{"compound": "AgCuF6", "space_group": "No. 148", "method": "GGA-PBEsol", "single-crystal elastic constant C44 [GPa]": 33.47, "maximum local spin moment [μB]": 0.613, "Voigt-Reuss-Hill Poisson ratio ν_VRH": 0.149, "polycrystalline longitudinal elastic wave velocity v_l [km s⁻¹]": 3.543, "S-wave velocity of the polycrystalline material [km s⁻¹]": 2.275, "Debye temperature from elastic wave velocities [K]": 313.0}
{"compound": "Zn2WO4", "space_group": "C2/c", "system": "Ag substituting for Zn, 1 in 8", "method": "r²SCAN", "remark": "doubtful: a label or description may not fit the structure that was computed", "mean distance between the dopant and its 4 nearest neighbours [Å]": 2.459}
{"compound": "TaAlB", "space_group": "No. 63", "system": "(001)-oriented surface, 4.6 Å thin film", "method": "HISS", "remark": "doubtful", "D(E) averaged from about 0.2 eV below to about 0.2 eV above E_F [states/eV per atom]": 0.262}
{"compound": "Zr2Ta2WC5", "space_group": "No. 8", "system": "Hf incorporated on the Zr sublattice (site 2 of 2), substituted fraction x = 1/6", "method": "HSE", "energy of substitution [eV]": -0.06}
{"compound": "Rb2NiBr5", "space_group": "I4mm", "system": "(100) surface, 18.6 Å film", "method": "GGA-PBEsol", "electron affinity [eV]": 5.64}
{"compound": "CoV", "space_group": "No. 221", "system": "(110)-oriented surface, 8.1 Å thin film", "method": "PBEsol+DMFT", "theoretical bandgap [eV]": 0.00}
{"compound": "Nb5Ir4Zn", "space_group": "No. 123", "system": "Ta incorporated on the Nb sublattice (site 2 of 3), substituted fraction x = 1/20", "method": "PET-MAD-S 1.6 (machine-learned potential)", "energy of substitution [eV]": -0.14}
{"compound": "MnFe2PtNi2", "space_group": "No. 6", "method": "PET-OMat-S (machine-learned potential)", "ΔH_f [eV/atom]": -0.10}
{"compound": "Fe2O3", "space_group": "No. 167", "system": "Br incorporated on the O sublattice, substituted fraction x = 1/24", "method": "r²SCAN", "remark": "doubtful", "energy of substitution [eV]": -0.05}
{"compound": "BiAs2SbSe2Te4", "space_group": "No. 6", "method": "rev-vdW-DF2", "cell volume per atom [Å³ per atom]": 29.0}
{"compound": "Sc2BiS", "space_group": "No. 166", "system": "(11-20)-oriented surface, 3.8 Å thin film", "method": "HLE17", "work function [eV]": 4.42}
{"compound": "Ti6Ge2Si", "space_group": "No. 157", "system": "As incorporated on the Si sublattice, substituted fraction x = 1/6", "method": "GGA-PBEsol", "D(E) averaged from about 0.4 eV below to about 0.4 eV above E_F [states/eV per atom]": 0.679}
{"compound": "Mg4NiPtS8", "space_group": "No. 12", "method": "MACE-MPA-0 (machine-learned potential)", "bulk modulus K [GPa]": 57}
{"compound": "Cs2AuBr7", "space_group": "No. 139", "system": "(100)-oriented surface, 11.9 Å thin film", "method": "HSE", "ionization potential (IP) [eV]": 6.95}
{"compound": "Ti2PdS6", "space_group": "No. 2", "system": "nanosheet, 2L", "method": "HSE06+D3", "electron affinity [eV]": 5.13}
{"compound": "Rh2MoO6", "space_group": "P42/mnm", "system": "(001) surface, 18.0 Å film", "method": "DFT-LDA", "D(E) averaged from about 0.2 eV below to about 0.2 eV above E_F [states/eV per atom]": 0.584}